Computed values

A neutral Mg-on-Au antisite in Mg2Au (space group Pnma) (24-atom cell) was studied in DFT (r2SCAN), where its average outward movement of the atoms coordinating the defect site equals 0.117 angstrom and its greatest distance moved by any host atom equals 0.429 angstrom.
Within DFT (r2SCAN), a neutral P-on-Hg antisite in SrCaHgP2 (space group Cmc21) (30-atom cell) is found to have an average outward movement of the atoms coordinating the defect site of -0.063 angstrom and a greatest distance moved by any host atom of 0.314 angstrom.
Within DFT (r2SCAN), a neutral C vacancy (VC) (next to 6 Hf) in C2Hf5Ta (space group P3m1, #156) (periodic cell with 32 atoms) is found to have an average outward movement of the atoms coordinating the defect site of 0.061 angstrom and a greatest distance moved by any host atom of 0.063 angstrom.
Within DFT (r2SCAN), a neutral N-on-P antisite defect (NP) in In5NP4 (space group I-4, #82) (periodic cell with 30 atoms) is found to have an average outward movement of the atoms coordinating the defect site of -0.293 angstrom and a greatest distance moved by any host atom of 0.314 angstrom.
A neutral C vacancy (VC) in AgCNO (space group P21/m, #11) (periodic cell with 32 atoms) was studied in r²SCAN+D3(BJ), where its average outward movement of the atoms coordinating the defect site equals -1.390 angstrom and its greatest distance moved by any host atom equals 1.468 angstrom.
A neutral In vacancy (site 2 of 3) in Ca2In8Ga (space group P4/mmm) (33-atom cell) was studied in DFT (r2SCAN), where its average outward movement of the atoms coordinating the defect site equals -0.052 angstrom and its greatest distance moved by any host atom equals 0.170 angstrom.
A neutral Nb vacancy in Ta5NbN3 (space group R3) (36-atom cell) was studied in DFT (r2SCAN), where its average outward movement of the atoms coordinating the defect site equals 0.029 angstrom and its greatest distance moved by any host atom equals 0.066 angstrom.
A neutral Ti vacancy (site 2 of 2) in HfTi4C5 (space group I4/mmm) (50-atom cell) was studied in DFT (r2SCAN) (remark: doubtful: the cell's symmetry or starting geometry may have kept it from a lower structure), where its average outward movement of the atoms coordinating the defect site equals 0.077 angstrom and its greatest distance moved by any host atom equals 0.091 angstrom.